Calculated properties

aluminum bismuth phosphide Al2BiP (I-42d), C at an interstitial site (C_i) by r2SCAN+rVV10, against HSE06's band edges => defect's donor level, below the conduction-band bottom 1.21 eV, defect's acceptor level, above the valence-band top 0.91 eV, defect's deepest level, from the nearer band edge 0.55 eV
barium strontium oxide BaSrO2 (R-3m), Fe at an interstitial site (Fe_i) by r2SCAN, against HSE06's band edges => defect's donor level, below the conduction-band bottom 0.43 eV, defect's deepest level, from the nearer band edge 1.25 eV
tin oxide Sn3O4 (P2_1/c), W substitutional on Sn (WSn) by r2SCAN+rVV10, against HSE06's band edges => defect's donor level, below the conduction-band bottom 0.58 eV, defect's deepest level, from the nearer band edge 0.94 eV
Bi4As2S3 (P-3m1), interstitial Li by a hydrogen-like model (on r2SCAN+rVV10's band mass) (remark: a hydrogen-like estimate) => defect's donor level, below the conduction-band bottom 0.00 eV, defect's deepest level, from the nearer band edge 0.00 eV